First-principles data

| Compound | System | Functional | Remark | Result |
|---|---|---|---|---|
| gaseous MgCp(OH2) | name: aqua(cyclopentadienyl)magnesium | ωB97M-V//ωB97X-D3(BJ) | not checked against measurements | adiabatic EA (anion relaxes to weakly associated fragments) 1.07 eV |
| gaseous Rh(NH2)2 | name: diamidorhodium | CCSD(T)//ωB97X-D3(BJ) | not checked against measurements; a ground state's spin is unsure; this method's vertical and adiabatic electronic energies are in an impossible order, so at least one is poor | EA_ad 1.30 eV |
| gaseous Sn(OH)(iPr-amd) | name: (N,N'-diisopropylacetamidinato)(hydroxo)tin | r²SCAN-D4//ωB97X-D3(BJ) | not checked against measurements; the ion is at best metastable; a dipole-bound anion wouldn't show in this basis | EA_ad 0.06 eV |
| gaseous BH2(OH2) | name: aquadihydridoboron | PBE0-D3(BJ)//ωB97X-D3(BJ) | not checked against measurements; the neutral has a lower form; this method's vertical and adiabatic electronic energies are in an impossible order, so at least one is poor | adiabatic EA (anion relaxes to weakly associated fragments) 3.30 eV |